Simulation summary

An In atom (bonded to 6 O at 2.06 to 2.21 Å) in amorphous In-Ga-Zn oxide (In:Ga:Zn = 3:2:1) (defect-free, quenched sample 7) was studied in r²SCAN with semicore states (remark: such values missed their lab check, which had only other elements; a learned potential made the glass), where its ¹¹⁵In nuclear quadrupole coupling constant (C_Q) equals 150 MHz.
RhH(CO)4* dissociation into RhH(CO)3* and CO* on H-precovered Rh(111) (9.9 H/nm²) (1.01 nm² surface supercell) was studied in harmonic transition-state theory on optB88-vdW//rev-vdW-DF2 (remark: the same calculation in rev-vdW-DF2 missed its lab check on clean surfaces' barriers; may be too fast, as any rise to the separated fragments isn't counted), where its log10 of the reactive sticking probability at 300 °C, assuming no blocking by the layer equals 0.0.
Within r²SCAN, Rh_C in orthorhombic Si2CN4 (Aea2, #41) (remark: this charge state isn't settled) is found to have a shortest Rh–N bond length, q = 0 of 1.73 Å, a distance of the Rh atom from the lattice site, charge 0 of 1.05 Å, a shortest Rh–N bond length, q = -1 of 1.77 Å and a distance of the Rh atom from the lattice site, charge -1 of 1.27 Å.
Within RPBE//r²SCAN+rVV10, a neutral S atom on P's site in GaP(110) clean surface (surface cell area 1.25 nm²) (remark: r2SCAN+rVV10 missed its lab check; may include the trapping of the dopant's carrier) is found to have a ΔE_seg(L6→L1, the top layer), negative for favourable segregation of -0.91 eV, an E(layer 2) − E(layer 6) of -0.40 eV, a segregation energy from the 6th to the 3rd atomic layer, negative if favorable of -0.31 eV and a segregation energy from the sixth to the fourth atomic layer, negative if favourable of -0.25 eV.
Within PBEsol ΔSCF on r²SCAN+rVV10 geometries, a C atom (bonded to H, O and 2 C) of intact adsorbed iPrOH on fluorinated wurtzite-phase ZnO(10-10) carrying 11.9 F/nm² (areal coverage of 0.75 per square nanometer) (remark: not checked against measurements; the surface is metastable, as it has a lower form; a bond of the surface opens) is found to have a core-level shift of C 1s relative to C bonded to H, O and 2 C in gaseous iPrOH of 0.82 eV.
Within rev-vdW-DF2, TaF5(ads) → TaF4(ads) + F(ads) on Si-terminated TaSi2(10-12), CH3-precovered at 6.5 nm⁻² (1.53 nm² surface supercell) (remark: the surface itself rearranges; the layer rearranges into a higher form than its reference, and a lower one may exist; getting through the layer probably has a higher barrier) is found to have a Ta–F distance in the transition state, breaking bond of 2.86 Å, a TS imaginary mode frequency with a frozen slab (absolute value) of 6 cm^-1, a net adsorbate charge at the transition state from Bader analysis of -1.22 e and a ΔZPE‡ (forward) of 0.00 eV.
Within optB88-vdW on rev-vdW-DF2 geometries, an ordered monolayer of the alkyne C20H38 (R-C≡CH → RCC* + ½ H2, R = octadecyl) on bare Pt(111) (3.75 molecules per nm², 1 per cell) (remark: this kind of calculation missed its lab check; such changes were mostly too negative; noisy by about 0.05 eV) is found to have a change in work function after coating (Δφ) of -2.31 eV.
A Zn atom (bonded to 4 O; 3.48 Å from the defect) at an O vacancy (charge +2; the missing O was bonded to 2 In and 1 Zn; nearest metals In at 1.7 Å, In at 2.4 Å, Zn at 2.8 Å, Ga at 3.1 Å and Zn at 3.5 Å) in amorphous phase of In-Ga-Zn-O with 2:1:2 cation stoichiometry was studied in r²SCAN (remark: such values missed their lab check; a learned potential made the glass), where its ⁶⁷Zn C_Q equals -14.0 MHz and its asymmetry η_Q of the quadrupole coupling tensor equals 0.77.
SiH2I adsorbed on Ni-terminated δ-Ni2Si(100) (axes b < a < c) precovered with 5.7 CO per nm² (1.05 nm² cell) was studied in rev-vdW-DF2 (remark: this method missed its lab check on clean surfaces; the layer rearranges into a higher form than its reference, and a lower one may exist), where its formation energy w.r.t. SiH4(g) + HI(g) + H2(g) equals -2.25 eV.
A surface Al atom (bonded to 4 O; 2.4 Å below the adsorbate-free surface's top heavy atom) beside reacted ZnEt2 (split into C2H5Zn (on O) and C2H5 (on Al)) on Al2O3 (amorphous, bare surface) (areal coverage of 0.90 per square nanometer) was studied in PBEsol ΔSCF on r²SCAN+rVV10 geometries (remark: its lab check passed, but had no case like this; one small patch, and a learned potential made the glass; its calibration, in a metal, may not carry over; other products may be lower), where its Al 2p3/2 core-level binding energy (CLBE, from the surface's pre-adsorption vacuum level, aligned to one measured peak) equals 80.11 eV.
Within r²SCAN on HSE06 geometries, Fe on Ga's site next to Ge on Ga's site in beta-Ga2O3 (C2/m) (charge 0, spin 2, on the Ga site with 4 O at a mean 1.84 Å and the Ga site with 6 O at a mean 2.00 Å, about C1 symmetry, nucleus: O with 3 Ga at 1.84 to 2.02 Å and 1 Fe at 2.19 Å, 2.19 Å from the atom with the most spin) (remark: in a test radical the isotropic part was over 25% off the all-electron value) is found to have an isotropic hyperfine parameter a for ¹⁷O of -10.8 MHz and an axial component of the ¹⁷O hyperfine tensor, (A∥ − A_iso)/2 of -2.07 MHz.
The band of the Mo-O stretch of O bonded to Mo (one mode per cell) at the reacting site before the step O-MoOCl3* + H2O → O-MoOCl2(OH)* + HCl (earlier: MoOCl4 binds at O-H and loses Cl as HCl) on α-cristobalite SiO2(101) surface with 4.9 single silanol groups per nm² (1.6 nm² supercell) was studied in GGA-PBEsol (remark: not checked against measurements; rough, from few k-points), where its infrared intensity per cell, sum of the two in-plane polarizations equals 78 km/mol.
Cl bound to the Si vacancy in tetragonal MoSi2 (I4/mmm, #139) (5 Mo and 9 Si around the chlorine atom) was studied in r²SCAN, where its Cl Bader charge equals -0.68 e and its V_Bader(Cl) equals 14.5 Å3.
a single adatom of Co at a step of type A (square microfacet) on Ru(0001) was studied in r²SCAN+rVV10 (remark: the slab's magnetism may be an artefact), where its energy change on moving from the terrace to the foot of the step equals -1.003 eV.
V_Si near the interface of HfO2/SiO2 on Si0.75Ge0.25(001) strained to Si (1.6 Å toward the Si0.75Ge0.25 interior from interface 4, at the lower (001) face of Si0.75Ge0.25 against SiO2, 4 Si neighbour shell) was studied in HISS (remark: one site in one model; one charge is only metastable; the defect moves or rebonds away from this site; includes a wider rearrangement of the stack; the same calculation in HSE06 missed its lab check), where its (+2/+1) charge transition level above the VBM of Si0.75Ge0.25 equals -0.18 eV.
Within r²SCAN, an O atom (bonded to 2 Ga and 1 Zn; 3.54 Å from the defect) at an O vacancy (charge +2; the missing O was bonded to 2 In and 2 Zn; nearest metals Zn at 2.1 Å, In at 2.2 Å, In at 2.3 Å, Zn at 2.5 Å and Ga at 2.7 Å) in amorphous InGaZnO4 (cooled at 3 K/ps) (remark: such values missed their lab check; a learned potential made the glass; includes a lasting rearrangement of the glass) is found to have an electric quadrupole coupling constant C_Q of the O-17 nucleus of 5.52 MHz and an asymmetry η_Q of the quadrupole coupling tensor of 0.19.